Simulation summary

crystal	symmetry	system	method	result
Ge2SnSi2C3	#1	-	PET-MAD-S 1.6 (machine-learned potential)	shear modulus (Hill average) 85.03 GPa; Young's modulus (Hill average) 211.5 GPa; highest zone-centre vibration of the computed cell 840.4 cm⁻¹; energy of mixing from Ge2Si3C3 and Ge2Sn3C3 in the Pm structure 40.69 meV/atom; Poisson's ratio (Hill average) 0.244; longitudinal speed of sound in a polycrystal 6.982 km/s
NbRh2Pt	#123	neutral Pt vacancy defect (VPt), simulation box of 32 atoms	mBEEF	density of states within about 0.4 eV of the Fermi level 0.557 states/eV per atom
CsKC2	Pnma	(010) surface, 11.7 Å film	DFT-HSE06	ionization energy 4.06 eV
InSnBr3 (11-20)	#148	7.8 Å thick film	DFT-HSE06	computed smallest direct gap 2.509 eV
Ba2ZnBi2 (100)	#36	9.7 Å thick film	DFT-PBEsol	mean distance to the nearest neighbour 2.993 Å; distance between the film's outermost nuclei 7.933 Å; shortest distance between two atoms 2.711 Å
CaPdIn4	#63	-	optB88-vdW	density of states within about 0.4 eV of the Fermi level 0.375 states/eV per atom
ordered HfPdCuIn0.5Ga0.5	#115	-	DFT-PBEsol	density of states within about 0.4 eV of the Fermi level 0.382 states/eV per atom
Ba3SiO5	#140	Br-on-O substitution (BrO) (next to 6 Ba), 1 out of 20	DFT-r2SCAN	lattice constant a 7.436 Å; lattice constant c 11.40 Å; mean distance from the doped site to its 6 nearest neighbours 3.046 Å; change in volume per atom 4.961 %